Calculated properties

Crystal  Space group  System  Theory  Heat of formation [eV/atom]  observed
potassium silver manganese chloride K2AgMnCl6  P2_1/c  -  DFT (PBE)  -1.34  -
calcium titanium oxide CaTi4O9  P4/m  -  DFT (r2SCAN)  -3.15  -
ClF2  P1  -  r2SCAN+rVV10  -0.62  -
magnesium titanium cobalt germanide Mg3TiCo4Ge4  Pm  -  DFT (r2SCAN)  -0.27  -
Ba3Zr3O6N2  C2/m  -  DFT (r2SCAN)  -2.99  -
OsSiSe  P21/c  -  DFT (r2SCAN)  -0.25  -
strontium cobalt iridium oxide Sr4Co3IrO12  P1  -  r2SCAN+U  -1.98  -
cesium sodium indium iodide Cs2NaInI6  Fm-3m  -  r2SCAN+rVV10  -1.26  -
Te  I4/mmm  -  DFT (PBE)  0.07  Te (amorphous): formation enthalpy 2.7 kcal/mol (298 K, amorphous precipitate)
manganese tantalum oxide Mn2Ta2O9  C2/m  -  r2SCAN+U  -2.52  -
Na5BrCl4  I4/m  -  DFT (PBE)  -1.79  -
TiPO3F3  P-1  -  r2SCAN+rVV10  -3.07  -
ferrous oxide (FeO)  I4_1/acd  -  r2SCAN+U  -1.38  FeO (Fm-3m): formation enthalpy -272 kJ/mol
KFeH3  P63/mmc  no spin  DFT (PBE)  -0.08  -
potassium platinum oxide K2PtO2  Immm  -  DFT (PBE)  -1.03  -
CsCdTl3 intermetallic  I-4m2  -  DFT (r2SCAN)  -0.08  -
elemental bromine (Br)  Pm-3m  -  r2SCAN+D3  0.50  -
Bi2Br3F3  P2_1  NM calculation  DFT (PBE)  -1.53  -
thallium beryllium bromide Tl3Be2Br11  C2  -  r2SCAN+rVV10  -0.78  -
potassium silver telluride KAg3Te3  Fmmm  -  r2SCAN+rVV10  -0.29  -
thallium magnesium bromide TlMg2Br6  P-1  -  r2SCAN+rVV10  -1.32  -
Br3SbXe  I2_13  -  r2SCAN+rVV10  -0.56  -
B2Ga2MgO7  C2  -  hybrid DFT (HSE06)  -2.33  -
LiCuFe2TeS3  P2221  -  DFT (r2SCAN)  -0.62  -